MS-PBEl predicts that Au2Pb3 (P6_3/mmc) (+1% biaxial (0001) strain at constant perpendicular cell length) has an electronic density of states near the Fermi level (within about 0.2 eV) of 0.498 states/eV per atom.